First-principles data

formula & symmetry & system & theory & result & lab value \\
\hline
zinc monoarsenide & Pbca, #61 & - & DFT-r2SCAN & formation enthalpy -0.20 eV/atom & - \\
Li2Tl2GeTe4 & Ibam, #72 & (001) surface & DFT-r2SCAN & specific surface energy 0.17 J m-2 & - \\
RbInTe2 & I4/mcm, #140 & temperature: 900, carriers: electrons, doping: 19 & phonons at Γ and the response to a field (r²SCAN+rVV10) & static permittivity entered in the AMSET transport calculation 9.4; effective phonon energy for polar optical scattering 18 meV & - \\
molybdenum oxide trifluoride & Cmcm, #63 & (100) surface & DFT-r2SCAN & specific surface energy 0.09 J m-2 & - \\
ordered ZrSn0.125Si0.875 & P-1, #2 & - & r²SCAN, at 300 K with vibrations & r2SCAN volume at 300 K including vibrational effects 18.50 Å³ per atom & - \\
zinc-blende AlAs & F-43m & - & DFT-PBEsol & shear modulus μ 40 GPa; Young's modulus 101 GPa & shear modulus 44 GPa, Young's modulus 116 GPa \\
LuTa3O9 & P21/m & - & r²SCAN+rVV10 & compression modulus 160 GPa & - \\
Ca6In2O & Fm-3m, #225 & - & DFT-r2SCAN & density 3.29 g cm⁻³; energy above the convex hull of competing phases 46 meV/atom; cohesive energy E_c 3.25 eV/atom; density of states at the Fermi level 0.50 per eV per atom & - \\
ThPtSn & F-43m, #216 & - & Boltzmann equation in r²SCAN+rVV10 & relative coherence contribution to the lattice thermal conductivity at 300 K (BTE, r2SCAN) 2.00 %; max/min LTC anisotropy at 300 K (DFT-r2SCAN + BTE) 1.00; κ_lat along the lowest-conductivity axis (T = 300 K, BTE, r²SCAN) 4.46 W/m-K; average phonon broadening relative to mode frequency at 300 K from the BTE with the r2SCAN functional 1.20 %; isotropic average of the lattice thermal conductivity tensor at 300 K (Boltzmann transport, r2SCAN meta-GGA) 4.46 W/m-K; direction-averaged lattice thermal conductivity κ_L for 20 nm grains at 300 K from dispersion-corrected r2SCAN 2.1 W/m-K & - \\
beta-potassium silyl & - & - & strained cells' levels (r²SCAN, without spin-orbit coupling) & CBM deformation potential E_def 2.1 eV & - \\
WMn2B4 & Immm & (015) surface & DFT-r2SCAN & specific surface energy 2.13 J m-2 & - \\
CaMg5P4 & P-3m1, #164 & - & a thermal average over PBEsol's bands (fitted to HSE06's) & electron conductivity effective mass (HSE06) 0.443 m_0; m*_h,cond (HSE06 bands) 0.426 m_0 & - \\